First-principles data

| compound | symmetry | method | average volume per atom [Å^3/atom] |
|---|---|---|---|
| AgCaNi₄ | I-4m2, tetragonal | r²SCAN | 13.8 |
| Cd₄Se₃Te | Cm, monoclinic | Stillinger-Weber (force field) | 29.2 |
| CuHf₂In | I4/mmm, tetragonal | PBEsol | 18.4 |
| As₂Cu₂LaSr | P-3m1, trigonal | PBEsol | 21.2 |
| Ga₂In₃P₄Sb | R3m, rhombohedral | r2SCAN+SOC | 25.2 |
| CuGaBr4 | C2 | LDA | 26.2 |
| CuHf₄P | P4/mcc, tetragonal | MACE-MPA-0 (machine-learned potential) | 18.5 |
| rubidium bisulfide | P2₁/m, monoclinic | r2SCAN+D3(BJ) | 25.7 |
| CdCu₂Se₂SiTe₂ | P1, triclinic | r²SCAN | 25.1 |
| Al₄Pt₂Ru | C2/m, monoclinic | PET-OMat-S (machine-learned potential) | 15.4 |
| Al₉Ni₂Pt₃Ti | R3, rhombohedral | EAM (force field) | 16.6 |
| InNOZn | Pmc2₁, orthorhombic | PBEsol | 13.6 |